Simulation summary

TaN (tantalum mononitride) (P-6m2), Os_i migration
functional: optB86b-vdW on r²SCAN geometries
remark: not checked against measurements
migration barrier within the (001) plane: 1.66 eV
upper bound on the migration barrier for three-dimensional diffusion: 3.40 eV
highest saddle-point energy along the Os diffusion path relative to bulk Os: 14.46 eV

diffusion of the pair of substitutional Mo and a vacancy on Al sites in bulk L12 Al3Sc
functional: r2SCAN
remark: not checked against measurements
E_mig: 2.04 eV

TiC (titanium monocarbide) (Fm-3m), vacancy-assisted iron migration, C-site substitutional–vacancy pair, vacancy also on the C site
functional: optB86b-vdW on r²SCAN geometries
remark: not checked against measurements; a lower path may be missing; activation energies built on it missed their lab check
Em (3D): 2.02 eV
energy of the highest solute–vacancy exchange transition state above the lowest-energy solute–vacancy pair: 2.02 eV

W (tungsten) (Pm-3n), vacancy-assisted yttrium migration, W-site substitutional–vacancy pair, vacancy also on the W site
functional: RPBE on r²SCAN geometries
remark: not checked against measurements
migration energy along [010]: 4.08 eV
upper bound on the migration barrier for three-dimensional diffusion: 4.69 eV
energy of the highest solute–vacancy exchange transition state above the lowest-energy solute–vacancy pair: 4.08 eV
Eb(solute–vacancy), with Eb > 0 for attraction: 1.98 eV

diffusion of the pair of substitutional P and a vacancy on Al sites along the (112)[1-10] symmetric tilt grain boundary in θ-CuAl2
functional: r2SCAN
remark: not checked against measurements; a lower path may exist
migration energy along [11-1]: 1.24 eV

NbSi2 (P6222), Ge migration by the vacancy mechanism, on Si's site, paired with a vacancy of Si
functional: optB86b-vdW on r²SCAN geometries
remark: not checked against measurements; activation energies built on it missed their lab check
migration barrier within the (001) plane: 0.81 eV
upper bound on the migration barrier for three-dimensional diffusion: 0.82 eV
energy of the highest solute–vacancy exchange transition state above the lowest-energy solute–vacancy pair: 0.43 eV

IrAl (Pm-3m), vacancy-assisted vanadium migration, Ir-site substitutional–vacancy pair, vacancy also on the Ir site
functional: PBEsol on r²SCAN geometries
remark: not checked against measurements; an upper bound; activation energies built on it missed their lab check
Em (3D): 4.91 eV
energy of the highest solute–vacancy exchange transition state above the lowest-energy solute–vacancy pair: 3.17 eV

rutile GeO2 (P42/mnm), Ag migration by the interstitial mechanism, path: the lowest for long-range travel along one line, charge +2
functional: HSE06
remark: not checked against measurements
E_mig: 0.34 eV
migration volume (positive if pressure raises the barrier): -0.1 Å³

RhAl (rhodium aluminide) (Pm-3m), vacancy-assisted iridium migration, Rh-site substitutional–vacancy pair, vacancy also on the Rh site
functional: optB86b-vdW on r²SCAN geometries
remark: not checked against measurements; activation energies built on it missed their lab check
Em (3D): 4.03 eV
energy of the highest solute–vacancy exchange transition state above the lowest-energy solute–vacancy pair: 4.03 eV

NiSi2 (Fm-3m), Ag migration by the vacancy mechanism, on Si's site, paired with a vacancy of Si
functional: RPBE on r²SCAN geometries
remark: not checked against measurements; an upper bound; activation energies built on it missed their lab check
Em (3D): 1.12 eV
energy of the highest solute–vacancy exchange transition state above the lowest-energy solute–vacancy pair: 0.82 eV

α-calcium fluoride, B_i migration, path: the lowest for long-range travel, charge -1
functional: HSE06
remark: not checked against measurements
E_mig: 1.17 eV

diffusion of the Ru self-interstitial along the coincidence interface of RuAl(110) with O-terminated α-quartz SiO2(0001), lattices matched 10:6 by surface cells, in-plane rotation 0°, SiO2 lattice strained to fit by 1.1% and -1%
functional: PBEsol
remark: the same calculation in r2SCAN missed its lab check; an idealized interface; the defect's lowest form includes an antisite, and might come apart; a path might leave an antisite behind; not relaxed in its magnetic state; the interface was relaxed in a higher electronic state
migration energy along [001]: 2.58 eV
migration energy along [1-10]: 2.58 eV
migration barrier along the easiest direction, referenced to bulk: 2.51 eV
migration barrier in the easiest direction minus the bulk's, plus the segregation energy: -2.18 eV